First-principles data

| crystal | space group | system | method | result |
|---|---|---|---|---|
| Fe2Ir | Cmcm | (131) surface | r2SCAN | workfunction 4.94 eV |
| Li2CdSnS4 | Pmn21 | - | HSE06 | enthalpy of formation -0.97 eV/atom |
| rhombohedral ZnBe3Ta2(11-20) surface | R-3m | - | r²SCAN+rVV10 | workfunction 4.79 eV |
| tetragonal BeCdS2 | I-42d | - | r2SCAN | ε∞ (r2SCAN) 5.36 |
| monoclinic ZnNa2GeO4 | Pc | - | r2SCAN | a-axis lattice thermal conductivity at room temperature (r2SCAN, phonon BTE) 6.38 W/mK; κph(300 K) parallel to b from the Peierls–Boltzmann equation at the r²SCAN level 5.14 W/mK; lattice contribution to the c-axis thermal conductivity at room temperature from Boltzmann transport theory at the r2SCAN level 7.21 W/mK; phonon mean free path at 50% cumulative lattice thermal conductivity at room temperature (BTE, r2SCAN) 59.3 nm; average lattice thermal conductivity κL at room temperature without isotope scattering (Boltzmann transport equation, r2SCAN) 6.43 W/mK; four-phonon contribution to the total scattering rate of heat-carrying phonons at room temperature (BTE, r2SCAN) 10.0 % |
| Fe4CaSb12 skutterudite | - | - | r2SCAN | shear modulus μ 55 GPa; Young's modulus E 132 GPa |
| tetragonal SnGa2Te | I-42d | temperature: 300 | HSE06 | HSE06 BTE lattice thermal conductivity κL in the best-conducting direction at room temperature 8.72 W/mK; mean phonon thermal conductivity κph at room temperature for isotopically pure material (Boltzmann transport, HSE06) 8.50 W/mK; proportion of heat-carrying phonon scattering due to 4-phonon interactions at room temperature (Peierls-Boltzmann equation, HSE06 hybrid functional) 11.8 %; Λ50 at room temperature (phonon BTE, HSE06) 189.2 nm; κph(300 K) along a from HSE06 Boltzmann transport calculations 8.72 W/mK; lattice contribution to the thermal conductivity along b at room temperature (Boltzmann transport, HSE06 hybrid functional) 8.72 W/mK |
| TiNb3O6 | R-3 | gap: HSE06, wavelength: 589, thickness: 500 | an independent-particle absorption spectrum (r²SCAN, shifted to HSE06's gap) | calculated energy of the absorption threshold above the fundamental gap 0.17 eV; refractive index n (λ = 589 nm) 3.53; birefringence at 589 nm 0.398 |
| hexagonal MoCdN2 | P63/mmc | - | r2SCAN | phonon mean free path at 50% cumulative lattice thermal conductivity at room temperature (BTE, r2SCAN) 16.3 nm; four-phonon contribution to the total scattering rate of heat-carrying phonons at room temperature (BTE, r2SCAN) 8.4 %; ratio of polycrystalline to single-crystal lattice thermal conductivity for 50 nm grains at room temperature in r2SCAN 69.3 % |
| rhombohedral RhNi3La2 | R-3m | - | r2SCAN | bulk modulus B0 119 GPa |
| cubic Pd6HfLa | Fm-3m | - | r2SCAN | bulk modulus B0 155 GPa |
| ScIn3S6 | R3 | - | perturbation theory (r²SCAN) | high-frequency dielectric constant ε∞ used in the AMSET calculation 7.7 |
| trigonal Ga2Co2Ge | P-3m1 | - | r2SCAN | magnetization M 0.00 μ_B/atom |
| trigonal MgSb4Se7 | P-3m1 | temperature: 900, bands: hse06, carriers: holes, doping: 19 | perturbation theory (r²SCAN) | high-frequency dielectric constant ε∞ used in the AMSET calculation 17.1 |
| Ba3ZnO4 | Cmc21 | light: 250, lifetime: 1, gap: HSE06, bands: semilocal | AMSET (on r²SCAN's bands) | electron drift mobility in the PV cell 39.0 cm² V⁻¹ s⁻¹; μh in the photovoltaic cell 0.6 cm² V⁻¹ s⁻¹ |
| orthorhombic Pd2Sc7Te2 | Imm2 | - | r2SCAN | middle principal plasma frequency normalised by the highest 0.34; planar-surface αs 51 %; luminous transmittance in daylight (10 nm film) 43 %; negative of the ratio of the real to the imaginary part of the permittivity at 633 nm 0.05; spectral reflectance at 633 nm 46 %; variation of reflectance R with polarisation at 633 nm 4 points |